Crystal, Symmetry, Case, Method, Remark, E_vac − E_F [eV]
Si2V2W, -, "(100) thin film, about 10 Å thick (on the ordered crystal's own axes), with Nb for the outermost V", HSE06, -, 4.25
orthorhombic GePtS (110) surface, Pca2_1, 8.3 Å film, r2SCAN, -, 5.35
tetragonal AsLaORh (100) surface, P4/nmm, 4.1 Å film, mBEEF, -, 4.39
orthorhombic HfSbTi2 (001) surface, Cmcm, 3.9 Å film, r2SCAN, -, 3.99
hexagonal Ni3Ru5 (11-20) surface, P-6m2, 6.6 Å film, r2SCAN, -, 4.50
MoNbS3Se, -, "Br substituting for Se in a sheet, 1 in 6", PBEsol, doubtful, 5.61
Ge2Te3, -, "Al substituting for Ge (4-fold site) in a sheet, 3.57% Al", PBEsol, -, 4.93
tetragonal MoNi2Si2 (100) surface, P4/mbm, 10.1 Å film, LDA, -, 5.41
monoclinic Pt3V (001) surface, P2_1/m, 8.9 Å film, r2SCAN, doubtful, 5.30
Ti2Ta2Zn, Fmmm, "(100) surface, 3.5 Å film", PBEsol, -, 4.13
monoclinic Fe3NiPt2 (100) surface, C2/m, 12.8 Å film, HSE06, -, 4.86
rhombohedral BaGa4Ir2Pd (11-20) surface, R-3m, 10.6 Å film, r2SCAN, -, 3.81
orthorhombic PdRh5Y6 (010) surface, Cmmm, 21.5 Å film, HISS, -, 3.51
AlCo2Ti, -, "(100) thin film, about 9 Å thick (on the ordered crystal's own axes), with Ga for the outermost Al", MS0, "doubtful: the cells may be in different spin or electronic states, so their differences needn't come from the stated change", 3.92
CaNiPN, P4/nmm, "(100) surface, 7.2 Å film", PBEsol, -, 3.31
rhombohedral CuInSn (11-20) surface, R-3m, 4.5 Å film, vdW-DF-cx, -, 4.03